Calculated properties

DFT (r2SCAN) gives a substitutional Ge impurity at the Zn site in zinc selenide (ZnSe) (on 1 of 16 sublattice sites) a ΔE_sub of 2.41 eV. DFT (r2SCAN) predicts that a (100)-oriented surface of MgLaY (#107) (9.4 Å thick layer) has an E_vac − EF of 2.95 eV. DFT (PBEsol) gives Zr3CoAl3Sn2 (#189) a formation energy from the elements of -0.53 eV per atom. rev-vdW-DF2 predicts that the (001) surface of Rh2B (Pnnm) (7.9 Å film) has an E_vac − EF of 5.33 eV.